| compound | symmetry | system | theory | remark | surface energy [J/m2] |
|---|---|---|---|---|---|
| W4MoSi10 | C2/m | (001) surface, 14.8 Å film | r2SCAN+rVV10 | doubtful: it includes the strain energy of another functional's geometry | 2.61 |